First-principles data

[PBEsol] Ca2PdAu3Ga4 [C222]: density of states within about 0.4 eV of the Fermi energy = 0.416 states/eV per atom
[LDA] A15 Nb3Pt [Pm-3n]: density of states within about 0.4 eV of the Fermi energy = 1.120 states/eV per atom
[OFR2] Au₃Ag₂In [Pmmn]: density of states within about 0.4 eV of the Fermi energy = 0.278 states/eV per atom
[PBEsol] MnFe₈Pt₃ [Cmmm], neutral V_{Pt} defect (next to 10 Fe and 2 Mn), calculated in a cell of 24 atoms (remark: not the ground state): density of states within about 0.4 eV of the Fermi energy = 1.298 states/eV per atom, spin polarization near E_F = -26.31 %, cell spin magnetic moment = 49.97 μB, maximum spin magnetic moment on a single atom = 3.148 μB
[PBEsol] La₂Pt₃Zn₂ [P2₁/m], Au_{Zn} defect, substituted fraction x = 1/8: density of states within about 0.4 eV of the Fermi energy = 0.499 states/eV per atom
[rVV10] Mg₆In₈Ga [R3̄], neutral Inᵢ defect, calculated in a cell of 30 atoms: density of states within about 0.4 eV of the Fermi energy = 0.407 states/eV per atom
[HSE06] Y6Ge2SnSe3 [P-1], Sb substituting for Ge, 1 in 6: density of states within about 0.4 eV of the Fermi energy = 0.150 states/eV per atom
[rev-vdW-DF2] Y2Ir2O7 [Fd-3m], Sb substituting for Ir, 1 in 8: density of states within about 0.4 eV of the Fermi energy = 0.376 states/eV per atom
[r2SCAN+rVV10+SOC] Ti₅TaC₅ [P1̄], neutral Ta_{Ti} defect (site 2 of 3), calculated in a cell of 33 atoms (remark: doubtful: the average over energy may be far from the value at the Fermi level itself, and can even change the other way): density of states within about 0.4 eV of the Fermi energy = 0.348 states/eV per atom
[PBEsol] Mn₂Fe₃Ni₅ [P2/m], neutral Mn_{Ni} defect (site 3 of 3), calculated in a cell of 30 atoms (remark: doubtful: the cells may be in different spin or electronic states, so their differences needn't come from the stated change): density of states within about 0.4 eV of the Fermi energy = 1.041 states/eV per atom
[BEEF-vdW] SnGe [P4̄m2]: density of states within about 0.4 eV of the Fermi energy = 0.160 states/eV per atom
[HSE03] Nb3Si2 [P4/mbm], Ga substituting for Nb (4-fold site), 1 in 18: density of states within about 0.4 eV of the Fermi energy = 0.414 states/eV per atom
[HSE03] Sn₃Ge₂S₂Se₈ [P3̄m1]: density of states within about 0.4 eV of the Fermi energy = 0.142 states/eV per atom
[r2SCAN] ZrTi₂TaN₄ [P2/m], Sn_{Zr} defect, substituted fraction x = 1/4: density of states within about 0.4 eV of the Fermi energy = 0.410 states/eV per atom
[HSE06] Mg₃Zn₈Ga [Cm], neutral V_{Zn} defect (site 2 of 6), calculated in a cell of 36 atoms: density of states within about 0.4 eV of the Fermi energy = 0.255 states/eV per atom
[HSE06] Co₃Pd₂Ni₅ [Cm], neutral Co_{Pd} defect (next to 5 Co, 3 Ni and 5 Pd), calculated in a cell of 30 atoms (remark: doubtful: the cells may be in different spin or electronic states, so their differences needn't come from the stated change): density of states within about 0.4 eV of the Fermi energy = 0.298 states/eV per atom, spin polarization near E_F = -22.41 %, cell spin magnetic moment = 34.59 μB, maximum spin magnetic moment on a single atom = 2.324 μB